an O vacancy with added S near the interface of amorphous HfO2 on amorphous InGaZn4O7, 0.2 Å into the amorphous HfO2 from interface 1 by HISS (remark: one site in one model; a metastable level in HSE06; includes a wider rearrangement of the stack; the same calculation in HSE06 missed its lab check) => thermodynamic transition level ε(+3/+2) relative to the valence band maximum of amorphous InGaZn4O7 2.26 eV, thermodynamic transition level ε(+1/0) relative to the valence band maximum of amorphous InGaZn4O7 1.91 eV
an O vacancy with added S near the interface of amorphous Al2O3 on amorphous InGaZn4O7, 0.1 Å into the amorphous Al2O3 from interface 1 by hybrid DFT (HSE06) (remark: one site in one model; a metastable level; the glass itself may hold the carrier; includes a wider rearrangement of the stack; this method missed its lab check) => thermodynamic transition level ε(+1/0) relative to the valence band maximum of amorphous InGaZn4O7 0.70 eV